Calculated properties

freestanding (100)-oriented ZrO$_2$ thin film 6 cation layers thick, cut from the ferroelectric orthorhombic Pca2_1 phase, c as the polar axis, adsorbate-free 1×2 supercell of area 51 Å² containing 2 Nd_Zr and 1 V_O, dopants in the second cation layer from the surface by one-shot HSE06 on r²SCAN+rVV10 orbitals and geometries (remark: not checked against measurements) -> Nd dopant solution energy vs. hexagonal Nd$_2$O$_3$ taken in and monoclinic ZrO$_2$ expelled 0.577 eV per Nd
decomposition of surface-bound MoOCl$_4$ to surface-bound MoCl$_4$ and O on Mo(321) with 7.2 coadsorbed Cl atoms per nm², 1.11 nm² surface supercell by harmonic transition-state theory on RPBE//rev-vdW-DF2 (remark: the layer rearranges into a higher form than its reference, and a lower one may exist; an adsorbed state may be short-lived; it may split as it lands; further bonds break past the saddle) -> lg(k$_{rev}$/s⁻¹) at 300 °C, site-normalised, unit coverages -0.7
Si-doped InSb (F-43m, 9.0×10²⁰ cm⁻³, 6.25% of Sb sites substituted), neutral dopant superlattice, r2SCAN+rVV10 cell parameters of the undoped host by r2SCAN (remark: not checked against measurements) -> mean normal strain (ε$_{xx}$ + ε$_{yy}$ + ε$_{zz}$)/3 on freeing the cell -0.534 %, doping-induced linear strain coefficient β (ε = βN) -5.92 Å3, computed energy gap change attributable purely to doping-induced lattice strain 0.098 eV
gaseous AsMe2(OSiMe3), name: dimethyl(trimethylsiloxy)arsine by binary-encounter-Bethe (BEB) theory on G0W0 levels//ωB97X-D3(BJ) (remark: not checked against measurements) -> electron-impact total ionization cross section (TICS) at 10 eV 0.220 Å², electron-impact total ionization cross section (TICS) at 12 eV 1.07 Å², electron-impact total ionization cross section (TICS) at 15 eV 3.55 Å², electron-impact total ionization cross section (TICS) at 20 eV 9.57 Å², electron-impact total ionization cross section (TICS) at 30 eV 17.9 Å², electron-impact total ionization cross section (TICS) at 50 eV 24.2 Å²